Simulation summary

Calculations on a Ru interstitial in tetragonal BaTiO₃ with r²SCAN (remark: the perfect host is probably unstable at 0 K) yield a closest ruthenium–oxygen distance, charge state +4 of 1.91 Å, a closest ruthenium–oxygen distance, charge state +3 of 1.93 Å, a closest ruthenium–oxygen distance, charge state +2 of 2.02 Å, a closest ruthenium–oxygen distance, charge state +1 of 2.08 Å and a closest ruthenium–oxygen distance, charge state 0 of 2.08 Å.
Calculations on gaseous AlHEt⁺ (singlet, cation of: ethylhydridoaluminium) with ωB97X-D3(BJ) yield a Hirshfeld atomic charge of Al of 0.99 e, a net Hirshfeld charge on the single-atom hydrogen ligand of the central aluminum of -0.06 e and a Hirshfeld (stockholder) charge of the coordinated ethyl group of 0.07 e.